Computed values

Within HSE, the point defect $\mathrm{Te_{Se}}$ in a sheet of Mg$_2$SeI$_2$ (1 in every 7 substituted) is found to have a lattice constant a of 4.046 Å, a height between the outermost atoms of 6.561 Å, a mean distance from the doped site to its 6 nearest neighbours of 2.913 Å and a change in area per atom of 1.136 %. Nb3WO6 (P1) was studied in r²SCAN, where its lattice constant a equals 4.856 Å, its lattice constant b equals 4.856 Å and its lattice constant c equals 6.198 Å. Within r²SCAN, Ga$_9$Pt$_2$Ca$_3$ (C2/m) is found to have a lattice constant a of 13.16 Å, a lattice constant b of 9.914 Å and a lattice constant c of 4.255 Å. The point defect $\mathrm{Hf_{In}}$ in InAgSiSe$_4$ (I$\bar{4}$) (1 in every 5 substituted) was studied in r²SCAN, where its lattice constant a equals 5.801 Å, its lattice constant c equals 10.88 Å, its mean distance from the doped site to its 4 nearest neighbours equals 2.566 Å and its change in volume per atom equals 0.350 %. The point defect $\mathrm{Hf_{Zr}}$ in TiZrO$_4$ (P2/c) (1 in every 4 substituted) was studied in r²SCAN, where its lattice constant a equals 4.901 Å, its lattice constant b equals 5.177 Å, its lattice constant c equals 5.043 Å, its mean distance from the doped site to its 8 nearest neighbours equals 2.199 Å and its change in volume per atom equals -0.514 %. Experimentally, Cr (Im-3m) has a = 2.88 Å. Cr (Im-3m) was studied in GGA-PBEsol, where its lattice constant a equals 2.815 Å. AuKRbP (Ama2) was studied in r²SCAN, where its lattice constant a equals 6.319 Å, its lattice constant b equals 7.501 Å and its lattice constant c equals 10.04 Å. GaZn$_3$Ca$_2$Ge$_4$ (P$\bar{4}$m2) was studied in r²SCAN, where its lattice constant a equals 4.345 Å and its lattice constant c equals 10.38 Å. Within r²SCAN, AlPtFeHf (F$\bar{4}$3m) is found to have a lattice constant a of 6.238 Å. Within r²SCAN, the point defect $\mathrm{B_{C}}$ in Nb$_3$SiC (Cmcm) (1 in every 6 substituted) is found to have a lattice constant a of 3.345 Å, a lattice constant b of 10.40 Å, a lattice constant c of 8.323 Å, a mean distance from the doped site to its 6 nearest neighbours of 2.243 Å and a change in volume per atom of 0.596 %. Within r²SCAN, the point defect $\mathrm{Ga_{B}}$ (site 2 of 3) in FeHfB$_4$ (Cmmm) (1 in every 16 substituted) is found to have a lattice constant a of 7.231 Å, a lattice constant b of 9.185 Å, a lattice constant c of 3.267 Å, a mean distance from the doped site to its 3 nearest neighbours of 1.933 Å and a change in volume per atom of 5.713 %. Au$_4$Pd$_3$Y (C2/m) was studied in r²SCAN, where its lattice constant a equals 5.869 Å, its lattice constant b equals 5.869 Å and its lattice constant c equals 8.626 Å.